Hf(C5H5)(NMe2)3 on clean tungsten (110), associative (non-dissociative) adsorption at 0.88 nm⁻² by vdW-DF2 (remark: partly dissociated, with a bond stretched by over 18%) → shortest interfacial Hf-W bond, adsorbate Hf to substrate W 3.13 angstrom
bixbyite Y$_2$O$_3$(111) hydroxylated to 3.1 bridging OH groups per nm², band of the symmetric C-H stretch of CH3 bonded to Si (3 modes per cell) at the reacting site after the step O-H* + SiMe3(NMe2) → O-SiMe3* + HNMe2, cell area 1.9 nm² by r2SCAN+rVV10 (remark: such values missed their lab check in r2SCAN+rVV10; the product may have lower forms) → lowest harmonic normal-mode frequency within the band 2949 cm⁻¹, ω$_{harm}$ (highest mode of the band) 2999 cm⁻¹
gaseous Al(NMe2)3, name: tris(dimethylamido)aluminium by CCSD(T)//ωB97X-D3(BJ) (remark: not checked against measurements; the ion is at best metastable) → adiabatic electron affinity (EA_a) -0.22 eV, anion vertical electron detachment energy (VEDE) 0.60 eV
a single Mn adatom at an A step (with a square microfacet) of Os(0001) by transition-state theory on PBEsol with r2SCAN+rVV10's prefactor (remark: the same calculation in r2SCAN+rVV10 missed its lab check on barriers) → hopping rate per path for step descent at 25 °C 360000 s⁻¹, hopping rate per path for step descent at 100 °C 8.5e+06 s⁻¹, hopping rate per path for step descent at 250 °C 3.2e+08 s⁻¹, hopping rate per path for step descent at 400 °C 2.4e+09 s⁻¹
bcc Mo (perfect crystal), stretched perpendicular to the (110) plane at 0 K, zero lateral and shear strain, smallest unit cell, which cannot slip, positive values tensile by PBEsol → axial stress at an applied strain of 0% -0.2 GPa, axial stress at an applied strain of 3% 11.8 GPa, axial stress at an applied strain of 6% 21.4 GPa, axial stress at an applied strain of 9% 28.9 GPa, axial stress at an applied strain of 12% 34.8 GPa, axial stress at an applied strain of 15% 39.1 GPa
WOCl$_4$ adsorbed on the Cl-precovered (6.4 nm⁻²), Si-terminated (112) surface of tetragonal WSi$_2$, surface cell area 1.24 nm² by rev-vdW-DF2 (remark: this method missed its lab check on clean surfaces; the surface itself rearranges; an adsorbed state may be short-lived; the layer has a lower arrangement that the search missed; may include a further rebuilding of the surface; the clean surface was searched harder than the layer; it binds differently on the clean surface) → ΔE$_{ads}$ relative to the clean surface (positive = weaker adsorption) 1.82 eV
aqueous conversion of [Ni(C3H4N2)3(H2O)3]²⁺ (octahedral, triplet, ligand bound by 3 ring N, protonated at ring N ×3) to [Ni(C3H4N2)3(H2O)]²⁺ (square planar, singlet, ligand bound by 3 ring N, protonated at ring N ×3), balanced by liquid water; ligand, in any protonation state: imidazole by ωB97M-V/SMD//B3LYP-D4 with no outer waters (remark: not checked against measurements) → standard Gibbs energy change (ΔG°, 25 °C) 73.0 kJ mol⁻¹
short-circuited HfN(111)/wz-ZnO(0001)/HfN(111) heterostructure with each electrode terminated by its N plane, 8 cation planes thick, rock-salt HfN strained to fit the film, abrupt single-domain model, at the interface that the polarization points away from by r2SCAN+rVV10 (remark: not checked against measurements; an electrode reconstructed) → vertical distance between the outermost film cations and the electrode's surface plane 3.32 angstrom, electrode rumpling (first atomic layer) 0.00 angstrom, Bader charge summed over the near half of the electrode, per interface area 4.46 e/nm², mean Bader charge on the outermost oxygen atoms of the film -1.31 e, maximum protrusion of film oxygen beyond the film's outermost cations 0.74 angstrom
a-InGaZnO$_4$ with 6.9 surface OH sites per nm², band of the O-H stretch of OH bonded to Ga (one mode per cell) at the reacting site before the step O-SnMe3* + H2O → O-SnMe2(OH)* + CH4 (earlier: SnMe4 binds at O-H and loses Me as CH4), cell area 1.2 nm² by PBEsol (remark: not checked against measurements; one small patch, and a learned potential made the glass; rough, from few k-points) → total in-plane IR intensity per cell (both components added) 21 km/mol
Cl-covered Si$_{0.5}$Ge$_{0.5}$(100)(2×1) (two Cl per dimer, one on each atom), one impact of a neutral 50 eV Kr atom, θ$_i$ = 0°, b = 0.53 Å from Cl at +2.0 Å and 1.22 Å from Ge at 0 Å relative to the top, T$_{slab}$ = 0 K by RPBE on r2SCAN geometries (remark: not checked against measurements; the slab is thin for this impact; a longer run might end differently; one trajectory, not a mean) → ΔE from the pre-impact slab and free projectile to the relaxed slab and everything that left it, at rest 4.90 eV
amorphous indium gallium zinc oxide with an atomic ratio of In:Ga:Zn = 10:1:1, random atom, free of defects by r2SCAN ΔSCF (remark: not checked against measurements; a learned potential made the glass) → mean O 1s core-level binding-energy shift over 56 sites (relative to the O mean in the defect-free film) 0.03 eV, XPS binding-energy shift of O 1s from the oxygen average in the defect-free film (lowest value among 56 sites) -0.81 eV, O 1s core-level binding energy shift relative to the O average in the defect-free film (maximum over 56 sites) 1.23 eV, O 1s XPS BE shift variability between sites (1 SD, n = 56) 0.37 eV, O 1s core-level shift (CLS) from the mean O 1s binding energy of the defect-free film, averaged over the 5 sites with 2 In and 1 Ga nearest neighbours 0.22 eV, O 1s core-level shift (CLS) from the mean O 1s binding energy of the defect-free film, averaged over the 3 sites with 2 In and 1 Zn nearest neighbours -0.25 eV
amorphous In-Ga-Zn oxide (In:Ga:Zn = 1:3:6), O atom (bonded to 1 In and 3 Zn; 3.87 Å from the defect) at interstitial H (charge +1; as a hydroxyl; nearest metals Zn at 2.3 Å, Zn at 2.4 Å, Zn at 2.5 Å, Zn at 2.6 Å and In at 2.8 Å) by HSE06 on r2SCAN geometries (remark: such values missed their lab check; a learned potential made the glass; includes a lasting rearrangement of the glass; the sign means little, as η is near 1) → ¹⁷O quadrupole coupling constant (C_Q) -1.94 MHz
Dy2O3 (Ia-3), Na on Dy's site, on the 8a site with 6 O neighbours at a mean 2.28 Å by HSE06 → highest stable charge state 2 e, minimum stable charge state -2 e
nickel monosilicide (NiSi) (#62), free-standing (010) slab, 3 nm thick,, slab of 18 atomic layers, ordered N adlayer (3.5 atoms/nm²) on the top surface by RPBE on rescaled r2SCAN geometries → electronic density of states D(E$_F$) per atom of the conducting material 0.284 states/(eV atom)
sinoite (disilicon dinitride oxide), F$_{\mathrm{O}}$-V$_{\mathrm{Si}}$ associate, charge -1, C1 symmetry, atom: the defect's F, with 1 Si as neighbours by r2SCAN → highest local vibrational mode (LVM) frequency with only this atom allowed to move 717 cm⁻¹, Einstein-oscillator wavenumber ν̃_E for one atom vibrating along its second-stiffest axis in an otherwise rigid lattice 229 cm⁻¹, Einstein wavenumber along the softest principal axis (all other atoms fixed) 198 cm⁻¹
Ga-Zn-O in the amorphous phase (Ga:Zn at. ratio 2:1), O atom (neighbours Ga at 1.87 Å (which has 4 O), Ga at 1.89 Å (4 O), Ga at 1.95 Å (5 O)), quenched sample no. 4, free of defects, convolved with a 1 eV broadening function, energies calibrated on the observed peak of ZnO by r2SCAN with a full core hole (remark: such values missed their lab check; a learned potential made the glass) → O K-edge absorption onset at a cross section of 0.25 Mb 532.84 eV, O K-edge XAS centroid (528–548 eV) 538.60 eV, photon energy of the 1st of 2 absorption maxima at the oxygen K edge 534.7 eV, photon energy of O K-edge absorption peak 2 of 2 537.5 eV
gaseous Pt(CO)3(CNMe), name: tricarbonyl(methyl isocyanide)platinum by ωB97M-V//ωB97X-D3(BJ) → carbon 2p content of the orbital containing the added electron in the fragmented negative ion 62 %, oxygen 2p content of the orbital containing the added electron in the fragmented negative ion 24 %, contribution from outside the free atoms' occupied shells to the added electron's orbital in the fragmented anion 14 %, r.m.s. radius of the captured electron's orbital in the anion after dissociation 2.4 angstrom
the reaction HfBr4* + SiI3* → HfBr3* + SiBrI3* on Si-terminated HfSi(210) (axes b < c < a) by rev-vdW-DF2 (remark: this method missed its lab check; an adsorbate has partly split; close to its periodic image, so may depend on the cell's size; only an estimate, as no saddle converged; a reactant or product has no intact minimum) → activation barrier from reactants adsorbed at infinite separation 0.51 eV
Ga-Zn-O in the amorphous phase (Ga:Zn at. ratio 1:5), Zn atom (neighbours O at 1.92, 1.94, 1.98 and 2.21 Å; nearest metal Zn at 2.82 Å; 5.4 Å from the defect) at an O vacancy holding one H (charge 0; as H on metal; the missing O was bonded to 4 Zn; nearest metals Zn at 1.9 Å, Zn at 2.0 Å, Zn at 2.1 Å, Zn at 2.4 Å and Zn at 3.6 Å) by r2SCAN (remark: not checked against measurements; a learned potential made the glass; the isotropic part lacks core polarization; this form is never the stable one in HSE06) → a$_{iso}$(⁶⁷Zn) 12.6 MHz, ⁶⁷Zn hyperfine tensor eigenvalue closest to zero 11.9 MHz, intermediate-magnitude principal value of the ⁶⁷Zn hyperfine tensor 12.1 MHz, principal value of A(⁶⁷Zn) with the largest magnitude 13.9 MHz
alpha-quartz SiO2 (P3221), Al on Si's site next to interstitial H, in its lowest form at each charge by HSE06 (remark: not checked against measurements) → E(+1/0) - E$_{VBM}$ 0.20 eV, pressure coefficient of the (+1/0) charge transition level with respect to the valence band edge -5 meV/GPa, pressure coefficient of the energy separation from the (+1/0) level up to the CBM 110 meV/GPa
thermal MoO$_2$Cl$_2$/N$_2$H$_4$ ALD of Mo$_2$N on β-Mo$_2$N(001) with Mo/N termination, doses: 10 Pa for 2 s then 100 Pa for 10 s, with 5 s purges by a mean-field microkinetic model on RPBE//rev-vdW-DF2 (worse than guessing on published processes) (remark: this model missed its lab check; the model lacks some of a nitride's states, so a lack of growth may be false; saturation is unsure, as dense layers rebuild the surface; no growth of Mo2N; that may be false, as this functional puts deposition too far uphill) → net Mo atom uptake per ALD cycle at 100 °C 0.00 atoms/nm², net N atom uptake per ALD cycle at 100 °C 0.00 atoms/nm², net Mo atom uptake per ALD cycle at 200 °C 0.00 atoms/nm², net N atom uptake per ALD cycle at 200 °C 0.00 atoms/nm², net Mo atom uptake per ALD cycle at 300 °C 0.00 atoms/nm², net N atom uptake per ALD cycle at 300 °C 0.00 atoms/nm²
amorphous In-Ga-Zn oxide (In:Ga:Zn = 2:1:3), In atom (bonded to 5 O; to 6 O without the defect; 2.34 Å from the defect) at an O vacancy (charge 0; the missing O was bonded to 3 In and 1 Zn; nearest metals In at 2.2 Å, In at 2.3 Å, Zn at 2.4 Å, Zn at 3.2 Å and Zn at 3.2 Å) by r2SCAN (remark: not checked against measurements; a learned potential made the glass; it may ionize in a larger cell; includes a lasting rearrangement of the glass; with the core hole its sign may differ) → initial-state In 1s core-level shift (CLS) from the mean In binding energy in the defect-free film 0.49 eV, initial-state In 1s core-level shift (CLS) from the same atom's binding energy in the pristine structure 0.36 eV
gas-phase protolysis Rh(MeCp)(chd) + HBr → Rh(chd)Br + MeCpH, MeCpH: 1-methylcyclopentadiene, chd: 1,3-cyclohexadiene by PBE0-D3(BJ)//ωB97X-D3(BJ) (remark: the same calculation in ωB97M-V missed its lab check on transition metals' reaction enthalpies) → H(products) − H(reactants) at 298 K 65.7 kJ mol⁻¹
cristobalite-like germanium diselenide (#122), P$_{\mathrm{i}}$ by r2SCAN+rVV10 with HSE06 band edges (remark: a lower state may be missing; the guest may have taken a host atom's site) → E(+1/-1) - E$_{VBM}$ 1.02 eV, E$_{CBM}$ - E(+1/-1) 1.35 eV